Simulation summary

bare, unpassivated (0001) surface of the α polymorph of Al2O3, surface Al atom (bonded to 3 O, and to I of the adsorbate; 0.5 Å above the adsorbate-free surface's top heavy atom) beside reacted TiI4 (split into I3Ti (on Al and O) and I (on Al)), adsorbed at an areal density of 0.73/nm² | r2SCAN ΔSCF on r2SCAN+rVV10 geometries (remark: its lab check passed, but had no case like this; its calibration, in a metal, may not carry over; other products may be lower) | binding energy Eb of the aluminum 2p3/2 level with respect to the vacuum level of the surface without adsorbates (calibrated to one measured line): 77.76 eV
oxidative attack of aqueous HO2⁻ on the Ge–Si bond of the GeH(GeH3)2–SiH3 cluster model of SiGe, reactants plus 3 explicit H2O, etchant conc. 1 M, multistep oxidative route | r2SCAN-D4/SMD//B3LYP-D4 (remark: this method missed its lab check; the change with temperature is unreliable; ωB97M-V's barriers for Ge and SiGe are far above those from measured etch rates) | log₁₀(k_TST/s⁻¹) per bond (80 °C, [etchant] = 1 M): 6.3
the Σ25 (534)[11-2] symmetric tilt grain boundary in CsCl-type IrAl | LAK + Landauer transport (remark: the same calculation in r2SCAN missed its lab check on pure metals' clean boundaries; may not be converged) | RA product: 11.8 fΩ m² | R̄: 76.9 % | area-normalized Landauer conductance: 0.06530 ×10¹⁵ S/m²
interstitial H in amorphous InGaZnO4 (cooling rate of 270 × 10¹² K/s), q = -1, H attached to an O that binds Zn at 1.94 Å, Zn at 2.03 Å and In at 2.49 Å, with the second-nearest O 2.06 Å from H | DFT-r2SCAN (remark: a learned potential made the glass; this method's wavenumbers just missed their lab check) | harmonic wavenumber of the O–H stretching mode: 3498 cm^-1 | d_O-H: 0.979 angstrom | Bader charge of the hydrogen atom: 0.60 e
dissociation of adsorbed NH3 into adsorbed NH2 and H on NH-precovered Mo(110) (7.1 NH per nm²), periodic surface cell of 1.12 square nanometres | RPBE//rev-vdW-DF2 (remark: not checked against measurements; the layer rearranges into a lower form than its reference; the layer has a lower arrangement that the search missed; the search may have missed a lower arrangement of the layer) | reaction energy with each species adsorbed separately: -0.66 eV
MoOCl4 adsorbed on the (110) facet of tetragonal-phase MoSi2 terminated by molybdenum and silicon | rev-vdW-DF2 | intra-adsorbate Mo–O bond length: 1.83 angstrom
WC-type niobium(III) nitride | PBEsol + Boltzmann transport with electron-phonon scattering (remark: the same calculation in r2SCAN missed its lab check on Hall coefficients for a constant mean free path) | ordinary low-field Hall coefficient RH for B ∥ a at 295 K (negative for electrons): 52.3 ×10⁻¹⁰ m³/C | low-field ordinary RH (295 K, H ∥ c): 31.4 ×10⁻¹⁰ m³/C | orientationally averaged weak-field ordinary Hall coefficient at 295 K: 45.3 ×10⁻¹⁰ m³/C | Hall mobility μH limited by electron-phonon scattering (T = 295 K, from orientationally averaged quantities): 150 cm² V⁻¹ s⁻¹
amorphous SiO2 with 4.1 OH per nm², band of the scissor of CH2 bonded to C and Si (one mode per cell) at the reacting site after the step O-H* + Si(nPr)(OMe)3 → O-Si(nPr)(OMe)2* + MeOH, 1.5 nm² cell | r2SCAN+rVV10 (remark: not checked against measurements; one small patch, and a learned potential made the glass; the product may have lower forms) | IIR per cell (E ⊥ surface): 2.5 km/mol
Pt(CH3)(CO)2 adsorbed on Si-terminated PtSi(011) (axes b < a < c) | RPBE//rev-vdW-DF2 (remark: the same calculation in rev-vdW-DF2 missed its lab check) | formation energy referenced to solid Pt and gas-phase CH4, H2O and H2: 4.65 eV
tellurobismuthite (dibismuth tritelluride), F replacing Te (FTe), at the 3a Wyckoff position with 6 Bi nearest neighbours, average distance 3.27 Å | DFT-HSE06 (remark: spin-orbit coupling matters here, and is left out; this method missed its lab check) | (+1/-1) transition level above the valence band: 0.72 eV | (+1/-1) transition level below the conduction band: 0.12 eV
first transition state encountered when liquid water cleaves the Si-O bond of SiF3-OSi(OH)2F (a cluster representing SiO2), 3 further explicit waters, in pure water, associative path; at this point: Si-O forms | B3LYP-D4/C-PCM | Si–O distance to the leaving group: 1.596 angstrom | imag. freq. (abs. value): 148 cm^-1 | r(Si–O, forming): 2.250 angstrom | forming bond–leaving group bond angle: 84 deg
single Cu adatom on the Ru(0001) surface whose outermost layer is one-quarter Cr | DFT-PBEsol (remark: the added element's arrangement is assumed) | shortest adatom–Cr bond length at the global-minimum site: 2.42 angstrom | height above the topmost atom of the clean surface at the most stable adsorption site: 1.83 angstrom | atoms-in-molecules (AIM) charge at the lowest-energy site: -0.04 e | abs(ms) of the adatom from Hirshfeld partitioning, lowest-energy adsorption site: 0.00 μ_B
non-crystalline silicon oxycarbide containing 9 atom % C but no H (simulation cell Si42C10O64), one triplet O2 molecule, lowest-energy site in one cell, centered 3.1 Å from the nearest atom of the pristine glass, shortest O–O contact 3.02 Å | r2SCAN+rVV10 (remark: not checked against measurements; the glass is a bond-switching model; the search can miss sites where the gas takes an electron or reacts) | solution energy (relative to the free gas, negative if bound): -0.30 eV | zero-point energy correction to the solution energy: 0.02 eV
SiBCN glass (H atomic fraction 8%, model stoichiometry Si28B24N54C8H10), one Ar atom, at rest in the lowest-energy site of one cell, centered 2.98 Å from the nearest atom of the pristine glass, shortest contact Ar–H 2.99 Å | r2SCAN+rVV10 (remark: the glass is a bond-switching model) | QTAIM charge of Ar: -0.02 e | maximum host-atom displacement: 0.04 angstrom | strain energy stored in the glass: 0.00 eV
SiH2I2/β-Ga2O3(010) (clean surface), undissociated, 0.73 molecules/nm² | r2SCAN+rVV10 (remark: partly dissociated, with a bond stretched by over 18%; the surface is metastable, as it has a lower form; at best metastable, as a reacted form is lower in r2SCAN+rVV10) | substrate deformation energy E_def,sub: 1.84 eV | distortion energy of the adsorbate, E_dist,ads: 3.11 eV | interaction energy between the deformed adsorbate and the deformed surface: -6.93 eV | nonlocal vdW term of the adsorption energy: -0.51 eV | adsorption ΔZPE: 0.05 eV | harmonic wavenumber of the highest-frequency adsorbate mode: 2341 cm^-1
orthorhombic Na3Cu4S4 [Pbam], r²SCAN geometry, c < a < b setting | DFT-r2SCAN | average Fermi velocity: 3.52 ×10⁵ m/s
gas-phase reaction e + POBr3 → POBr2 + Br⁺ + 2e | ωB97M-V//ωB97X-D3(BJ) (remark: not checked against measurements) | Eth (thermochemical, 0 K): 14.47 eV
Si dangling bond (Si₂Ge back-bonds) near the interface of HfO2/SiO2 with Si0.75Ge0.25(001) strained to the Si lattice, 0.4 Å into the Si0.75Ge0.25 from interface 1, the upper (001) face of Si0.75Ge0.25 against SiO2, total charge +1, reaction: Si-H → bare Si + H in a nearby bond | HISS (remark: one path at one site in one model; the products have a lower arrangement; the same calculation in HSE06 missed its lab check) | activation energy of the reverse reaction: 0.75 eV
the reaction CH3O* → HCHO* + H* on Ni-terminated δ-Ni2Si(100) (axes b < a < c) | harmonic transition-state theory on RPBE//rev-vdW-DF2 | lg(k_fwd/s⁻¹) at 200 °C: 2.9 | lg(k_fwd/s⁻¹) at 300 °C: 4.7 | lg(k_fwd/s⁻¹) at 400 °C: 5.9 | base-10 logarithm of the per-site reverse rate constant in s⁻¹ at 300 °C and unit coverages: 9.5
a Ga dangling bond (backed by two As and one O) near the interface of Al2O3 on Ga-terminated GaAs(001), 0.5 Å into the GaAs from interface 2, the lower cation-terminated (001) face of GaAs against Al2O3, total charge 0, reaction: Ga• + H2 → Ga-H + H | r2SCAN + harmonic transition-state theory (remark: one path at one site in one model; the released atom ends up bonded, not free; only H's modes are counted; no tunnelling; not checked against measurements) | factor by which the forward reaction is faster with hydrogen than with deuterium at 125 °C: 4.0 | factor by which the forward reaction is faster with hydrogen than with deuterium at 400 °C: 2.7 | deuterium kinetic isotope effect (kH/kD) for the backward reaction at 125 °C: 2.6 | deuterium kinetic isotope effect (kH/kD) for the backward reaction at 400 °C: 1.9
GaAl7N8 [Cm], Ti on Al's site, an ordered alloy, on the 4b site with 4 N neighbours at a mean 1.89 Å | DFT-r2SCAN | nearest-neighbour Ti–N distance, charge state +1: 1.92 angstrom | Ti displacement from the ideal lattice site, charge state +1: 0.03 angstrom | nearest-neighbour Ti–N distance, charge state 0: 1.96 angstrom | Ti displacement from the ideal lattice site, charge state 0: 0.10 angstrom | nearest-neighbour Ti–N distance, charge state -1: 2.06 angstrom | Ti displacement from the ideal lattice site, charge state -1: 0.24 angstrom
β-phase Si3N4(0001) with surface group densities of 6.0 nm⁻² (OH) and 6.0 nm⁻² (NH), reaction O-H* + SiMe3(NMe2) → O-SiMe3* + HNMe2 (first ligand exchange), 1.50 nm² simulation cell | rev-vdW-DF2//r2SCAN+rVV10 (remark: not checked against measurements) | reactant adsorption energy (negative if bound): -0.90 eV | E(separated products) − E(separated reactants): -0.84 eV | reaction energy from separated reactants to separated products, best site found: -0.94 eV | energy of the adsorbed products relative to the separated reactants, before desorption: -1.73 eV | desorption energy of the gaseous product: 0.90 eV
aqueous half-reaction [MoO3Cl2(H2O)]²⁻ + H⁺ + e⁻ ⇌ [MoO2Cl2(OH)]²⁻ + H2O | ωB97M-V/SMD//B3LYP-D4 with no outer waters (remark: this method missed its lab check; the method's mean absolute error on like measurements is 0.49 V) | standard reduction potential E° versus the standard hydrogen electrode: 0.26 V
CrB-type HfAl, DFT-r2SCAN optimised structure, a0 < c0 < b0 | DFT-PBEsol | average Fermi velocity: 5.50 ×10⁵ m/s
TiSi [Pnma], antisite disorder, long-range order parameter 0.50, where 1 is ordered and 0 random | DFT-PBEsol (remark: the lattice partly rebuilt itself on relaxing; a cell changed shape, which a film might not allow) | density ρ: 4.20 g/cm³ | volume change relative to the perfect crystal with the same number of lattice sites (uncertainty at least 0.5 percentage points): 3.5 %
hexagonal Ti2CdC [P6_3/mmc], crystal structure from r2SCAN | r2SCAN + spin-orbit coupling + Boltzmann transport with a constant mean free path (remark: the same calculation in r2SCAN missed its lab check; a component's sign depends on the scattering that is assumed; so anisotropic that a polycrystal's value can lie far from the mean) | ordinary low-field Hall coefficient RH for B ∥ a at 295 K (negative for electrons): 6.27 ×10⁻¹⁰ m³/C | low-field ordinary RH (295 K, H ∥ c): 0.843 ×10⁻¹⁰ m³/C | orientationally averaged weak-field ordinary Hall coefficient at 295 K: 4.46 ×10⁻¹⁰ m³/C
tantalum film strained to the in-plane lattice constant of bare TiC(100) | r2SCAN+rVV10 | biaxial coherency strain relative to the film's own unstrained body-centered cubic (100) plane (positive in tension): -7.3 % | biaxial misfit strain relative to fcc (100) at equal atomic volume (tensile positive): 4.1 %
ruthenium ad-atom on a single freestanding sheet of 2H-phase WS2 | dielectric-dependent range-separated hybrid r2SCAN | ground-state charge for electron chemical potential at midgap: 0.00 e | maximum stable defect charge q_max: 1 e | smallest stable q (signed): -1 e
bare tungsten(110), reaction HfCp2Cl2 → C10H9Cl2Hf* + H* (by C-H scission; HfCp2Cl2 = dichlorobis(cyclopentadienyl)hafnium) at a full inhibitor layer of acetic acid (bound by AcOH → C2H3O2* + ½ H2; 7.4 per nm²), less one molecule per cell,, 1.48 nm² supercell, gas pressure 10 Pa | transition-state theory on r2SCAN+rVV10 (remark: not checked against measurements; from a constrained structure, not a true saddle; with estimated vibrations) | log10 of the first-order pre-exponential factor for reaction of the adsorbed species in s⁻¹ at 250 °C: 12.0 | log10 of the surface reaction rate constant relative to the adsorbed state, k in s⁻¹, T = 250 °C: -26.9
antipolar orthorhombic Hf0.5Zr0.5O2 (Pbca) with 12.5 cat.% La, 6.25 cat.% Ti and charge-compensating oxygen vacancies (3.12% of O sites), fully relaxed, single Hf13Zr13La4Ti2O62 SQS | DFT-r2SCAN (remark: not checked against measurements) | energy referenced to the polar Pca21 structure: -14.7 meV per formula unit
hydroxylated m-HfO2(-111) slab with 2.3 singly coordinated and 2.3 bridge-bonded OH groups per nm² of surface, C atom (bonded to 2 H and 2 C) of intact adsorbed Si(nPr)Cl3, adsorbed at an areal density of 0.76/nm² | HSE06 ΔSCF on r2SCAN+rVV10 geometries (remark: not checked against measurements; at best metastable, as a reacted form is lower) | core-level C 1s binding-energy shift (relative to C bonded to 2 H and 2 C in gaseous Si(nPr)Cl3): -0.98 eV
free-standing (011) slab of monoclinic (P21/c) ZrO2 with 4 cation layers, clean surface | HSE06 on r2SCAN+rVV10 geometries (remark: not checked against measurements) | surface formation energy (mean of both faces): 1.42 J/m² | energy with respect to the bulk monoclinic (P21/c) phase: 840.3 meV per cation | magnitude of the vacuum potential step across the slab: 0.00 eV